Computed values

compound, system, functional, remark, result
"fluorine interstitial defect in a-In-Zn-O, In/Zn = 1/2", "at a site where it rests at charge -1 as a fluoride ion, with F bonded to In at 2.16 Å, In at 2.23 Å, Fermi level at the conduction band minimum, against ½F2", HSE06 (relaxed in HSE06), a learned potential made the glass; not checked against measurements; one site in one model, formation energy (charge -1) -3.07 eV
gas-phase DEA pathway of Co(SiH3)(CO) with Co(CO)⁻ as the ionic fragment and SiH3 as the neutral fragment, -, r²SCAN-D4//ωB97X-D3(BJ), not checked against measurements, thermochemical threshold energy at 0 K 1.53 eV
amorphous In-Ga-Zn oxide (In:Ga:Zn = 1:2:1), "Ga atom (bonded to 4 O; 2.43 Å from the defect) at interstitial H (charge -1; as H on metal; nearest metals Ga at 1.6 Å, Ga at 2.4 Å, Ga at 2.7 Å, Ga at 2.8 Å and Zn at 3.4 Å)", LAK on r²SCAN geometries, such values missed their lab check; a learned potential made the glass; usually not the lowest form at this charge, quadrupole coupling C_Q of ⁷¹Ga 20.5 MHz
adsorbate-free Cu(111), "Cl atom (bonded to 3 Cu of the surface) of the adsorbed product of the step MoO2Cl2 → MoO2Cl* + Cl*, coverage 1.14 per nm²", r²SCAN ΔSCF on r²SCAN+rVV10 geometries, "its lab check passed, but had no case like this; the product may have lower forms", "core-level Cl 2p3/2 binding energy (from the Fermi level, calibrated to one measured line) 198.30 eV"
one copper atom on an unsupported 1T-phase HfSe2 monolayer with one selenium vacancy on the upper side, at the transition state for passing through, r²SCAN+rVV10, the spin state depends on the k-mesh, Hirshfeld moment of Cu 0.00 μB; net spin moment 1 μB
formation of the [GeF(OH)4]⁻ anion by H⁺ release from aqueous [GeF(OH)3(H2O)], -, ωB97M-V/SMD//B3LYP-D4 with 12 explicit outer waters, this method missed its lab check; the method's mean absolute error on like measurements is 1.6 log units, pKa at 25 °C 5.7; standard Gibbs energy of reaction at 25 °C 32.5 kJ/mol
amorphous InGaZnO4, "O atom (of a hydroxyl; neighbours Ga at 1.92 Å (which has 4 O), Zn at 2.16 Å (5 O); H at 0.975 Å; 0.97 Å from the defect) at interstitial H (charge +1; as a hydroxyl; nearest metals Ga at 2.3 Å, Zn at 2.4 Å, Zn at 2.6 Å, In at 2.8 Å and In at 2.8 Å)", r²SCAN, such values missed their lab check; a learned potential made the glass; includes a lasting rearrangement of the glass, quadrupole coupling C_Q of ¹⁷O -5.38 MHz; field-gradient asymmetry η 0.64
Cu2O(100) with 5.6×10¹⁴ cm⁻² bridging OH (copper native oxide model), "H2O adsorbed on a full inhibitor layer of acetic acid (bound by AcOH + OH* → C2H3O2* + H2O; 5.6 per nm²), 1.43 nm² cell, gas at 10 Pa", transition-state theory on optB88-vdW//r²SCAN+rVV10, r2SCAN+rVV10 missed its lab check on layers' densities and losses; the reference surface relaxed to a lower form, "log10 of the equilibrium fractional coverage by the intact molecule, ignoring reactions (250 °C) -9.2"
amorphous In-Ga-Zn-O (In:Ga:Zn = 2:1:2), "O atom (of a hydroxyl; neighbours Zn at 1.90 Å (which has 4 O), In at 2.10 Å (6 O); H at 1.011 Å; 1.01 Å from the defect) at interstitial H (charge -1; as a hydroxyl; nearest metals Zn at 2.3 Å, Zn at 2.4 Å, In at 2.5 Å, In at 2.7 Å and In at 3.3 Å)", r²SCAN ΔSCF, "a learned potential made the glass; metals trap two of the electrons, and in HSE06 such forms are almost never as stable as charge +1; includes a lasting rearrangement of the glass; without the cell's charged background, about 0.2 eV higher per unit of positive charge", core-level O 1s binding-energy shift (relative to its element's mean in the defect-free film) 0.34 eV
surface reaction CH3CH2CH3_ads → CH3CH2CH2_ads + H_ads on single-crystal Ir(111), -, r²SCAN+rVV10//rev-vdW-DF2, not checked against measurements, reaction energy (each species adsorbed separately) -0.20 eV
CH3C(CH3)O on W(110), -, RPBE//rev-vdW-DF2, the same calculation in rev-vdW-DF2 missed its lab check, "adsorption energy (negative if bound) -0.73 eV; formation energy (against CH4(g), H2O(g) and H2(g)) 2.45 eV"
damiaoite (PtIn2), "averaged over orientations, single crystal with fully diffuse surfaces", r²SCAN + SOC + a Boltzmann size-effect model, not checked against measurements; its bulk resistivity comes from a calculation that missed its lab check, square-wire resistivity at 295 K (5 nm wide) 25.3 μΩ cm; square-wire resistivity at 295 K (10 nm wide) 15.7 μΩ cm; square-wire resistivity at 295 K (20 nm wide) 10.9 μΩ cm; square-wire resistivity at 295 K (50 nm wide) 7.98 μΩ cm
reaction Mo((CH3)3CN)(N(CH3)2)* → Mo((CH3)3CN)* + N(CH3)2* on Mo/N-terminated β-Mo2N(001), -, harmonic transition-state theory on RPBE//rev-vdW-DF2, the program warned about an electronic state, "log10 of the forward rate constant in s⁻¹ (200 °C) -1.3; log10 of the forward rate constant in s⁻¹ (300 °C) 1.2; log10 of the forward rate constant in s⁻¹ (400 °C) 2.9; log10 of the backward rate constant in s⁻¹ (300 °C, per site at unit coverages) 10.9"
gaseous WO2H2, name: dihydridodioxotungsten, ωB97M-V//ωB97X-D3(BJ), -, W 5d share of the extra electron's orbital in the relaxed anion 76 %; O 2p share of the extra electron's orbital in the relaxed anion 12 %; H 1s share of the extra electron's orbital in the relaxed anion 4 %; share of the extra electron's orbital in the relaxed anion that lies outside the free atoms' occupied shells 4 %; root-mean-square radius of the extra electron's orbital in the relaxed anion 1.5 Å
an isolated pair of neutral O and Re atoms, "lowest electronic state found, classical scattering by the repulsive part of the potential, Re striking O at rest, by laboratory energy", scalar-relativistic r²SCAN, not checked against measurements, nuclear stopping cross section (at 1264 eV) 500 eV Å²; nuclear stopping cross section (at 3792 eV) 954 eV Å²; nuclear stopping cross section (at 12639 eV) 1700 eV Å²; nuclear stopping cross section (at 37916 eV) 2490 eV Å²
hunchunite (Au2Pb), r2SCAN structure, r²SCAN + SOC + Boltzmann transport with a constant mean free path, the same calculation in r2SCAN missed its lab check, ordinary weak-field Hall coefficient at 295 K (negative if electron-like) -28.0 ×10⁻¹⁰ m³/C
the reaction SiH2F* → SiH2* + F* on Si-terminated IrSi(011) (axes b < a < c), -, optB88-vdW//rev-vdW-DF2, the same calculation in rev-vdW-DF2 missed its lab check; the saddle has no imaginary mode on a rigid slab, activation barrier from the adsorbed reactant 0.30 eV
second transition state in the aqueous cleavage of the Si-N bond of Si(OH)3-NH2 (a cluster model of silicon nitride) by acid hydrolysis with H3O⁺, "6 further explicit waters, etchant at 1 mol/L, associative path; at this point: H transfer", B3LYP-D4/C-PCM, -, Si-N distance (bond to the leaving group) 1.936 Å; magnitude of the imaginary frequency 436 cm-1
the reaction Hf(NH2)Cl3* → Hf(HCl)(NH)Cl2* on Hf/N-terminated HfN(100), -, optB88-vdW//rev-vdW-DF2, the same calculation in rev-vdW-DF2 missed its lab check; the program warned about an electronic state, activation barrier from the adsorbed reactant 3.04 eV
W at the Ru(0001)/β-Si3N4(0001) coincidence interface, "substituting for Ru 3.0 Å from the interface plane, one solute atom per 1.58 nm², matched at 25:3 surface cells, rotated by 30°, Si3N4 strained by 2.6% and 2.6%", r²SCAN, "not checked against measurements; an idealized interface, with no sites tried inside the Si3N4", segregation energy from a substitutional site in bulk Ru (negative if bound) -0.38 eV
gas-phase dissociation AlMe2(CH2tBu)⁻ → AlMe2⁻ + CH2tBu, -, ωB97M-V//ωB97X-D3(BJ), not checked against measurements; the ion is at best metastable, dissociation energy at 0 K 2.44 eV
amorphous In-Zn oxide (In:Zn = 1:3), "In atom (bonded to 5 O; 3.66 Å from the defect) at an O vacancy holding two H (charge 0; as two H on metals; the missing O was bonded to 1 In and 3 Zn; nearest metals Zn at 2.1 Å, Zn at 2.1 Å, Zn at 2.3 Å, In at 2.3 Å and Zn at 3.2 Å)", r²SCAN, not checked against measurements; a learned potential made the glass; with the core hole its sign may differ, initial-state In 1s binding-energy shift (relative to its element's mean in the defect-free film) 0.13 eV; initial-state In 1s binding-energy shift (relative to the same atom without the defect) 0.07 eV
gas-phase dissociation Zr(NEt2)⁻ → Zr + NEt2⁻, -, ωB97M-V//ωB97X-D3(BJ), not checked against measurements; an atom's spin-orbit lowering may be too small, dissociation energy at 0 K 3.15 eV
solid Os2(C5HF6N2)2(CO)6 (C5HF6N2 has SMILES FC(F)(F)c1cc(C(F)(F)F)[n-]n1), "molecular crystal, space group P-421m, 2 formula units per primitive cell", PBE0-D4//rev-vdW-DF2, "the same calculation in rev-vdW-DF2 missed its lab check on differences between like compounds; melting and decomposition are ignored; this method overstates metal-organics' vapor pressures, on average over tenfold", log10 of the vapor pressure in Pa (25 °C) -1.6; log10 of the vapor pressure in Pa (50 °C) -0.1; log10 of the vapor pressure in Pa (100 °C) 2.4; log10 of the vapor pressure in Pa (150 °C) 4.2; sublimation temperature at a vapor pressure of 1 Torr 367 K
amorphous In-Ga-Zn oxide (In:Ga:Zn = 2:1:1), "O atom (bonded to 2 In, 1 Ga and 1 Zn; 2.81 Å from the defect) at interstitial H (charge +1; as a hydroxyl; nearest metals In at 2.6 Å, Ga at 2.6 Å, In at 2.6 Å, Ga at 2.6 Å and In at 2.9 Å)", HSE06 on r²SCAN geometries, such values missed their lab check; a learned potential made the glass; includes a lasting rearrangement of the glass, quadrupole coupling C_Q of ¹⁷O -1.79 MHz
the aqueous cleavage of the Si-N bond of Si(NH2)3-NH2 (a cluster model of silicon nitride) by water (helped by H2PO4⁻), "3 further explicit waters, etchant at 1 mol/L, associative path", ωB97M-V/SMD//B3LYP-D4, this method missed its lab check, electronic energy of the third intermediate relative to the separated reactants (adduct) -61.6 kJ/mol; electronic energy of the fourth intermediate relative to the separated reactants (adduct) -66.2 kJ/mol; electronic energy of the fourth transition state relative to the separated reactants (H transfer) -63.1 kJ/mol; electronic energy of the fifth intermediate relative to the separated reactants (adduct) -82.1 kJ/mol; electronic energy of the fifth transition state relative to the separated reactants (2 H transfers) -74.8 kJ/mol; electronic energy of the sixth intermediate relative to the separated reactants (adduct) -132.9 kJ/mol
Si_2O≡Si dangling bond near the Si(001)/Al2O3 interface, "0.6 Å into the Si from interface 1, the upper (001) face of Si against Al2O3, total charge 0, reaction: Si• + NH3 → Si-NH2 + H", r²SCAN, "one path at one site in one model; the bonds that change differ from those named; the released atom ends up bonded, not free; not checked against measurements", energy of the transition state relative to the neutral dangling bond alone and NH3 in the gas 0.47 eV; energy of the final state relative to the neutral dangling bond alone and NH3 in the gas 0.20 eV
"Si(111), with one H on each top Si atom, after replacing 2.6 H per nm² by Br", 1.15 nm² cell, rev-vdW-DF2//r²SCAN+rVV10, r2SCAN+rVV10 missed its lab check on level shifts, shift of the vacuum level from the unmodified surface (against the potential deep in the slab) 0.47 eV
rutile-phase TiO2, "(110) film clamped to the lattice of RhO2, space group Cmm2, the ideal rutile cell's axes a ≤ b, single domain at 0 K and fixed strain", GGA-PBEsol, "the same calculation in r2SCAN+rVV10 missed its lab check; the cell is polar, so this may be a frozen ferroelectric's response; undoped rutile TiO2 comes out much too soft", lowest principal static permittivity 83.8; middle principal static permittivity 85.1; highest principal static permittivity 172
CH3 adsorbed on Al/Co-terminated CoAl(110), -, rev-vdW-DF2, this method missed its lab check, adsorption energy (negative if bound) -2.30 eV; formation energy (against CH4(g) and H2(g)) 0.16 eV
O vacancy near the interface of monoclinic HfO2(001) on amorphous SiO2, "1.5 Å into the monoclinic HfO2 from interface 1, total charge 0, reaction: the O vacancy + H2 → 2 H on its cations", r²SCAN, "one path at one site in one model; the H2 is bound to the site; the start was held apart, and is no minimum; not checked against measurements", reaction energy (final less initial state) -1.38 eV
amorphous HfO2 with 6.7 OH per nm², "reaction O-H* + Ru(tmm)(CO)3 → O-Ru(CO)3(tmm·H)* (Ru(tmm)(CO)3 = tricarbonyl(trimethylenemethane)ruthenium) at a full inhibitor layer of ethanol (bound by EtOH + OH* → C2H5O* + H2O; 5.9 per nm²), less one molecule per cell,, 1.19 nm² cell, gas at 10 Pa", transition-state theory on ωB97M-V//r²SCAN+rVV10, "not checked against measurements; from a constrained structure, not a true saddle; one patch of a glass that a learned potential made; with estimated vibrations", log10 of the rate constant of the reaction from the adsorbed state in s⁻¹ (250 °C) -12.2